{"formula": "osmium digermanide", "sg": "C2/m, No. 12", "xc": "r2SCAN meta-GGA", "V/N [Å3/atom]": 15.7}